{"formula": "Al₇P₂NSb₄", "sg": "#160", "xc": "r2SCAN meta-GGA", "density of states within about 0.4 eV of the Fermi level [states/eV per atom]": 0.088}
{"formula": "ZnAt₂", "sg": "#186", "xc": "HSE06 hybrid DFT", "calculated band gap [eV]": 2.1}
{"formula": "TeSe₂", "sg": "#205", "xc": "DFT-LDA", "remark": "doubtful: it includes the strain energy of another functional's geometry", "energy relative to the P41212 structure [meV/atom]": 26.74}
{"formula": "AlNiF₆", "sg": "#148", "xc": "optB88-vdW", "density of states within about 0.2 eV of the Fermi level [states/eV per atom]": 0.668, "spin polarisation near the Fermi level [%]": 99.01, "largest spin moment on one atom [μB]": 0.860}
{"formula": "ZnRu₃Hf₄", "sg": "#123", "xc": "DFT-LDA", "density of states within about 0.2 eV of the Fermi level [states/eV per atom]": 0.287}
{"formula": "Zn₂GeSiN₄", "sg": "#121", "xc": "PET-OMat-S (machine-learned potential)", "elastic constant C44 [GPa]": 131.6, "Poisson's ratio (Hill average)": 0.255, "longitudinal speed of sound in a polycrystal [km/s]": 7.681, "transverse speed of sound in a polycrystal [km/s]": 4.407, "elastic Debye temperature [K]": 654.3}
{"formula": "Mg₂Cd₃Te₅", "sg": "#160", "case": "+1.6% biaxial strain in the (0001) plane", "xc": "r2SCAN meta-GGA", "lattice constant a [Å]": 4.686, "lattice constant c [Å]": 55.69, "density [g/cm³]": 4.816, "mean distance to the nearest neighbour [Å]": 2.826, "shortest distance from Te to its first shell of neighbours [Å]": 2.797, "longest distance from Te to its first shell of neighbours [Å]": 2.857}
{"formula": "Ag4Cu3Al", "sg": "I4/mmm", "xc": "EAM (force field)", "volume [Å³ per atom]": 15}
{"formula": "C₃₂H₃₄N₂O₂Se₂", "sg": "#2", "xc": "HSE06+D3(BJ)", "calculated smallest direct gap [eV]": 1.490, "hole mass (harmonic mean over directions) [m_e]": 4.614}
{"formula": "SnTlSbBr₆", "sg": "#149", "case": "-3.6% biaxial strain in the (0001) plane", "xc": "HSE06 hybrid DFT", "lattice constant a [Å]": 7.216, "lattice constant c [Å]": 7.750, "density [g/cm³]": 4.391, "mean distance to the nearest neighbour [Å]": 2.884, "shortest distance from Sb to its first shell of neighbours [Å]": 2.805, "longest distance from Sb to its first shell of neighbours [Å]": 2.805}
{"formula": "Pt3Al", "sg": "Pm-3m", "xc": "optB88-vdW", "density of states within about 0.2 eV of the Fermi level [states/eV per atom]": 0.716, "mean Fermi velocity [10⁵ m/s]": 3.784}
{"formula": "Al6N2P3As", "sg": "P3m1", "case": "+2% biaxial strain in the (0001) plane", "xc": "DFT (PBEsol)", "volume [Å³ per atom]": 18}